Computed values

r2SCAN+rVV10 shifted to the HSE06 gap predicts that the cesium rubidium mercury bromide CsRb$_{2}$Hg$_{2}$Br$_{7}$ [I4/mmm, No. 139] has a calculated absorption edge offset above E$_{g}$ of 1.12 eV, a direct absorption edge (α = 10 μm⁻¹) of 3.59 eV, a direct absorption coefficient at 589 nm of 7.3 per μm and a theoretical maximum power conversion efficiency of a 0.5 μm thick solar cell from direct absorption of 7.3 %.

r²SCAN predicts that La2RhAu3Ga4 [P-4m2] has an average volume per atom of 20.3 Å^3/atom.

r2SCAN+rVV10 gives the lanthanum platinum telluride La$_{3}$PtTe$_{2}$ [I4/mmm, No. 139] a V$_{zz}$(Te) of -2.72 ×10²¹ V/m² and a quadrupole asymmetry parameter for tellurium of 0.00.

r²SCAN gives the vanadium cobalt arsenide VCoAs [P$\bar{6}$2m, No. 189] a n(V 3d) per atom summed over filled states of 4.0, an occupied V 3d band center relative to the Fermi level of -2.00 eV, a n(Co 3d) per atom summed over filled states of 8.0, an occupied Co 3d band center relative to the Fermi level of -2.06 eV, a n(As 4s) per atom summed over filled states of 1.5 and an occupied As 4s band center relative to the Fermi level of -12.78 eV.